First-principles data

With DFT (LDA), we obtain for a 2D sheet of Ga2SeS (bilayer, one layer rotated by 180°, S at the hollow site) a computed band gap of 1.68 eV. With DFT-PBEsol, we obtain for Zr2CN in P-6m2 an average volume per atom of 12.3 Å^3/atom.